{"compound": "isolated neutral Zr–Os atom pair", "system": "lowest-energy state found, zero impact parameter, as a function of c.m. collision energy", "method": "scalar-relativistic MP2", "remark": "not checked against measurements; lacks spin-orbit coupling, which matters here; less sure, as one determinant describes the pair poorly; far from CCSD(T), as second order isn't enough", "distance of closest approach (at 1 eV) [Å]": 1.583, "distance of closest approach (at 3 eV) [Å]": 1.559, "distance of closest approach (at 10 eV) [Å]": 1.492}
{"compound": "reaction Rh(cod)(Cp)* + O* → Rh(Cp)* + cyclo[CH(O)CH2CH2CHCHCH2CH2CH]* on Rh(111)", "system": "cod: 1,5-cyclooctadiene", "method": "RPBE//rev-vdW-DF2", "remark": "the path may rise further; only an estimate, as no saddle converged", "activation barrier from the separately adsorbed reactants [eV]": 1.75}
{"compound": "amorphous Si₃N₄ with surface densities of 4.3 NH₂ and 4.3 NH per nm²", "system": "reaction N-H* + Hf(OtBu)4 → N-Hf(OtBu)3* + tBuOH (Hf(OtBu)4 = tetrakis(tert-butoxo)hafnium) at a full inhibitor layer of acetic acid (bound by AcOH + NH2* → C2H3O2* + NH3; 4.3 per nm²), less one molecule per cell,, 1.16 nm² supercell", "method": "ωB97M-V//r²SCAN+rVV10", "remark": "not checked against measurements; crowded by its periodic images; its edge-sharing tetrahedra may be unusually reactive; one patch of a glass that a learned potential made; the slab has a lower form", "activation barrier (from the adsorbed state) [eV]": 2.10}
{"compound": "an O vacancy near the interface of amorphous SiO2 on monolayer MoS2", "system": "2.5 Å into the amorphous SiO2 from interface 1, total charge 0, reaction: Si-Si + H2O → Si-OH + H-Si", "method": "HISS + transition-state theory with a kT/h prefactor", "remark": "one path at one site in one model; the reactants have a lower arrangement; not checked against measurements", "log10 of the zero-point-corrected forward rate per second (at 125 °C)": 0.1, "log10 of the zero-point-corrected forward rate per second (at 400 °C)": 5.6}
{"compound": "the gas-phase reaction RuH2(CO)4 → RuH2(CO)3 + CO", "method": "a collision-limit estimate on r²SCAN-D4//PBE0-D3(BJ)", "remark": "not checked against measurements", "log10 of an upper bound on the high-pressure rate constant in s⁻¹ (200 °C)": -0.2, "log10 of an upper bound on the high-pressure rate constant in s⁻¹ (300 °C)": 3.1, "log10 of an upper bound on the high-pressure rate constant in s⁻¹ (400 °C)": 5.3}
{"compound": "deprotonation of [AlCl(H₂O)₅]²⁺ in water to give [AlCl(OH)(H₂O)₄]⁺ and H⁺", "method": "ωB97M-V/SMD//B3LYP-D4 with 12 explicit outer waters", "remark": "this method missed its lab check; the method's mean absolute error on like measurements is 1.6 log units", "pKa at 25 °C": 4.6, "standard Gibbs energy of reaction at 25 °C [kJ/mol]": 26.5}
{"compound": "N₂H₄(ads) → 2 NH₂(ads) on Mo(110) with 7.1 preadsorbed F atoms per nm²", "system": "surface cell area 1.12 nm²", "method": "harmonic transition-state theory on rev-vdW-DF2", "remark": "this method missed its lab check on clean surfaces' barriers; the layer rearranges into a higher form than its reference, and a lower one may exist", "log10 of the forward rate constant in s⁻¹ (200 °C)": 9.3, "log10 of the forward rate constant in s⁻¹ (300 °C)": 10.1, "log10 of the forward rate constant in s⁻¹ (400 °C)": 10.7, "log10 of the backward rate constant in s⁻¹ (300 °C, per site at unit coverages)": -8.5}
{"compound": "monoclinic (P21/c) Hf0.5Zr0.5O2 with B on 6.25% of the cation sites and compensating vacancies on 1.56% of the O sites", "system": "stress-free, one quasi-random Hf15Zr15B2O63 cell", "method": "r²SCAN+rVV10", "mean Bader charge of B [e]": 2.42, "mean Bader charge of Hf [e]": 2.72, "mean Bader charge of Zr [e]": 2.68, "mean Bader charge of O [e]": -1.36}
{"compound": "hexagonal palladium silicide (Pd₂Si)", "space_group": "P-62m", "system": "migration of the O interstitial, along the fastest direction [001], p(O₂) = 1 bar, assuming a dilute solution and no compound formation", "method": "r²SCAN+rVV10 + harmonic transition-state theory on rescaled r²SCAN geometries and vibrations", "remark": "not checked against measurements; one saddle of the network is mostly a move of host atoms, with an assumed prefactor; reaching this path from the most stable site may cost more; beyond the dilute limit, so only a formal value", "log10 of the permeability in atoms/(m s) (100 °C)": 11.2, "log10 of the permeability in atoms/(m s) (400 °C)": 14.3, "log10 of the permeability in atoms/(m s) (800 °C)": 15.8}
{"compound": "hydroxylated (-111) surface of monoclinic HfO₂ with 2.3 terminal and 2.3 bridging OH groups per nm²", "system": "C atom (bonded to H, C and N; one of 2 alike) of intact adsorbed 1,3-dimethylimidazol-2-ylidene, surface coverage 0.76 nm⁻²", "method": "HSE06 ΔSCF on r²SCAN+rVV10 geometries", "remark": "its lab check passed, but had no case like this", "core-level C 1s binding energy (from the vacuum level of the adsorbate-free surface, calibrated to one measured line) [eV]": 291.37}
{"compound": "monoclinic HZO (HfZrO₄)", "space_group": "Pc", "system": "Ge incorporated on the Hf sublattice (GeHf), polar o-phase, (001) planes stacked Hf/Zr/Hf/Zr, q = +1, spin state S = 1/2, local symmetry ~C1", "method": "DD-PBE0 on HSE06 geometries", "net spin on all the Ge atoms [electrons]": -0.01, "net spin on all the Hf atoms [electrons]": -0.01, "net spin on all the O atoms [electrons]": 1.03, "net spin on all the Zr atoms [electrons]": -0.01}
{"compound": "Si(110), with one F on each top Si atom", "system": "etch step (*Si)(*SiF)2SiF + H(g) → (*SiF)2SiHF + *Si• (H• breaking the Si-Si back bond), 1.25 nm² cell", "method": "r²SCAN+rVV10", "remark": "its k-points omit Γ, so the gap may be too wide", "highest occupied level of the slab (before the step, relative to vacuum) [eV]": -7.01, "lowest unoccupied level of the slab (before the step, relative to vacuum) [eV]": -5.02}
{"compound": "MeCp-precovered Ir(111) (1.9 ligands/nm²) with adsorbed O₂", "system": "surface cell area 1.61 nm²", "method": "RPBE//rev-vdW-DF2", "remark": "the same calculation in rev-vdW-DF2 missed its lab check on clean surfaces", "adsorption energy (negative if bound) [eV]": -0.95}
{"compound": "the aqueous oxidation of the Si-Ge bond of SiH2(GeH3)-GeH3 (a cluster model of SiGe) by H2O2 with NH3", "system": "3 further explicit waters, etchant at 1 mol/L, its parts already together, multistep oxidation", "method": "ωB97M-V/SMD//B3LYP-D4", "remark": "this method missed its lab check; the change with temperature is unreliable; ωB97M-V's barriers for Ge and SiGe are far above those from measured etch rates", "Gibbs energy barrier at 80 °C (largest rise from the reactants or any minimum reached first) [kJ/mol]": 101.4, "log10 of the Eyring rate per bond in s⁻¹ (80 °C, 1 mol/L of preassociated etchant)": -2.1}
{"compound": "SiMe3(OEt) adsorbed on bare Ru(0001)", "system": "coverage 0.99 per nm², reacted: split into SiC4H11O (on Ru) and CH3 (on Ru), 1 Si-C bond opened", "method": "vdW-DF2", "remark": "the same calculation in r2SCAN+rVV10 missed its lab check; other products may be lower", "reactive adsorption energy from the gas (negative if exothermic) [eV]": -0.33}
{"compound": "clean TiN(100)", "system": "reaction MoO2Cl2 → MoO2Cl* + Cl* at a full inhibitor layer of trimethoxy(phenyl)silane (bound by SiPh(OMe)3 → SiC8H11O2* + CH3O*; 1.1 per nm²), less one molecule per cell,, 1.78 nm² periodic slab, gas held at 10 Pa", "method": "transition-state theory on optB88-vdW//r²SCAN+rVV10", "remark": "not checked against measurements; with estimated vibrations", "Arrhenius activation energy of the reaction from the adsorbed state (400 °C) [eV]": 0.68, "log10 of the rate constant of the reaction from the adsorbed state in s⁻¹ (400 °C)": 8.1, "log10 of the reverse rate constant in s⁻¹ (400 °C)": 9.6, "log10 of the forward rate per site in s⁻¹, ignoring the reverse reaction (400 °C)": 4.2}
{"compound": "wurtzite GaN", "space_group": "P63mc", "system": "Fe on Ga's site next to a vacancy of Ga, charge -3, spin 5/2, about C1 symmetry, nucleus: Ga with 4 N at 1.93 to 1.96 Å, 3.18 Å from the atom with the most spin", "method": "PBEsol on HSE06 geometries", "remark": "the isotropic part lacks core polarization", "isotropic ⁶⁹Ga hyperfine coupling a [MHz]": 9.18, "axial ⁶⁹Ga hyperfine coupling b (A∥ = a + 2b) [MHz]": 1.04}
{"compound": "reaction dmap* → CH3N(CH3)CH2C(CH3)O* + H* on Cu(111)", "system": "dmap: 1-dimethylamino-2-propoxide", "method": "rev-vdW-DF2", "remark": "this method missed its lab check", "activation barrier from the adsorbed reactant [eV]": 1.18}
{"compound": "a-InGaZnO (In:Ga:Zn = 1:1:2)", "system": "Zn atom (bonded to 4 O; 3.94 Å from the defect) at interstitial H (charge -1; as H on metal; nearest metals In at 1.8 Å, In at 1.9 Å, Zn at 2.2 Å, Zn at 2.9 Å and Zn at 3.2 Å)", "method": "DFT-r2SCAN", "remark": "such values missed their lab check; a learned potential made the glass; usually not the lowest form at this charge; includes a lasting rearrangement of the glass", "quadrupole coupling C_Q of ⁶⁷Zn [MHz]": 17.5, "field-gradient asymmetry η": 0.30}
{"compound": "C54 titanium disilicide", "system": "cell axes in order of increasing length a, b, c", "method": "TASK", "remark": "not checked against measurements", "ballistic conductance per area (across the (111) plane) [×10¹⁵ S/m²]": 0.637, "ballistic conductance per area (mean over all planes) [×10¹⁵ S/m²]": 0.617}
{"compound": "Hf₀.₅Zr₀.₅O₂:Ti (6.25 cat%) in the monoclinic P21/c phase", "system": "on a (001) polar-phase template at 0% epitaxial strain, in its own energetically favored orientation, one Hf₁₅Zr₁₅Ti₂O₆₄ quasirandom configuration", "method": "HSE06 on r²SCAN+rVV10 geometries", "remark": "not checked against measurements", "highest filled level relative to the polar Pca21 film's (aligned at the anions) [eV]": -0.06, "lowest empty level relative to the polar Pca21 film's (aligned at the anions) [eV]": 0.00}
{"compound": "orthorhombic yttrium monosilicide (YSi)", "space_group": "Cmcm", "system": "missing Y atom (VY)", "method": "DFT-r2SCAN", "remark": "this method missed its lab check on diffusion in compounds", "effective formation energy (stoichiometric crystal at 300 °C) [eV]": 2.08}
{"compound": "In₂O₃ (amorphous)", "system": "O atom (bonded to 4 In at 2.09 to 2.32 Å) (the lower in coupling of 2 such), non-defective cell, melt-quench realization 2", "method": "r²SCAN with semicore states", "remark": "such values missed their lab check; a learned potential made the glass", "quadrupole coupling C_Q of ¹⁷O [MHz]": -2.02}
{"compound": "regular Si-Si bond near the interface of SiO2 on Si(001) under 1.5% biaxial tension", "system": "depth 1.5 Å in Si (interface 1), 1 O + 3 Si coordination", "method": "DFT-r2SCAN", "remark": "one site in one model; one charge is only metastable; the same calculation in HSE06 missed its lab check", "transition level above valence band of Si (+2/0) [eV]": -1.14}
{"compound": "reaction Ta(N(CH3)2)2* → Ta(CH3NCH2)(N(CH3)2)* + H* on Al-terminated Al3Ta(110)", "method": "harmonic transition-state theory on rev-vdW-DF2", "remark": "this method missed its lab check on barriers; the barrier may be too low, as DFT didn't follow the whole path", "log10 of the forward rate constant in s⁻¹ (200 °C)": 10.6, "log10 of the forward rate constant in s⁻¹ (300 °C)": 10.9, "log10 of the forward rate constant in s⁻¹ (400 °C)": 11.1, "log10 of the backward rate constant in s⁻¹ (300 °C, per site at unit coverages)": 10.0}
{"compound": "Mo(OH)Cl* → MoCl* + OH* on the Mo/N-terminated β-Mo₂N(001) surface", "method": "RPBE//rev-vdW-DF2", "remark": "this method puts whole depositions too far uphill", "reaction energy (each species adsorbed separately) [eV]": 0.58}
{"compound": "gaseous BF2I⁻", "system": "doublet, anion of: difluoroiodoborane", "method": "ωB97X-D3(BJ)", "zero-point energy [eV]": 0.216}
{"compound": "O_i defect in amorphous Ga-Zn oxide, cation ratio Ga:Zn = 1:1", "system": "at a site where it rests at charge 0 as a peroxide ion, with O bonded to Zn at 2.02 Å, Ga at 2.04 Å, Zn at 2.25 Å, and O bonded to Zn at 1.99 Å, Zn at 2.02 Å", "method": "DFT-r2SCAN", "remark": "a learned potential made the glass; not checked against measurements, and a related check on crystals missed; the RPA puts such levels lower in energy; one site in one model", "transition level below conduction band (0/-2) [eV]": 1.22}
{"compound": "Ga₂O₃ (amorphous)", "system": "O atom (bonded to 3 Ga; to 4 Ga without the defect; 3.07 Å from the defect) at interstitial H (charge +1; as a hydroxyl; nearest metals Ga at 2.2 Å, Ga at 2.3 Å, Ga at 2.6 Å, Ga at 2.9 Å and Ga at 2.9 Å)", "method": "DFT-r2SCAN", "remark": "not checked against measurements; a learned potential made the glass; includes a lasting rearrangement of the glass; without the cell's charged background, about 0.2 eV higher per unit of positive charge; with the core hole its sign may differ", "initial-state O 1s binding-energy shift (relative to its element's mean in the defect-free film) [eV]": 0.52, "initial-state O 1s binding-energy shift (relative to the same atom without the defect) [eV]": 0.49}
{"compound": "a-InGaZnO₄ (cooling rate 270 K/ps)", "system": "In atom (bonded to 6 O; 3.84 Å from the defect) at an O vacancy holding two H (charge +2; as one H on metal and a hydroxyl; the missing O was bonded to 2 In, 1 Ga and 1 Zn; nearest metals Ga at 1.7 Å, Zn at 2.2 Å, In at 2.3 Å, In at 2.3 Å and In at 3.7 Å)", "method": "DFT-r2SCAN", "remark": "not checked against measurements; a learned potential made the glass; without the cell's charged background, about 0.2 eV higher per unit of positive charge; with the core hole its sign may differ", "initial-state In 1s binding-energy shift (relative to its element's mean in the defect-free film) [eV]": 0.18, "initial-state In 1s binding-energy shift (relative to the same atom without the defect) [eV]": 0.12}
{"compound": "amorphous GeO2", "system": "reaction Ge-O + H2O → Ge-OH + H-O of one molecule with one Ge-O bond, at one 1.75 Å bond picked as typical, with the attacked Ge bonded to 4 O, and the leaving O to 2 Ge at an angle of 132° to the bond, in the product", "method": "r²SCAN+rVV10", "remark": "a learned potential made the glass; the attacked bond doesn't fully break", "distance from the attacked Ge to the leaving O [Å]": 2.16, "distance from the attacked Ge to the molecule's O [Å]": 1.79, "distance from the molecule's O to the transferred H [Å]": 2.13, "distance from the leaving O to the transferred H [Å]": 1.00}
{"compound": "solid Zn(C10H20N3S2)2 (C10H20N3S2 has SMILES CCN(CC)C(=S)N=C([S-])N(CC)CC)", "system": "molecular crystal, space group P21/c, 4 formula units per primitive cell", "method": "PBE0-D4//rev-vdW-DF2", "remark": "the same calculation in rev-vdW-DF2 missed its lab check on differences between like compounds", "static sublimation energy (no vibrations) [kJ/mol]": 176.9, "sublimation enthalpy at 298 K (estimated as the static energy minus 2RT) [kJ/mol]": 171.9, "D4 dispersion part of the static sublimation energy [kJ/mol]": 181.8}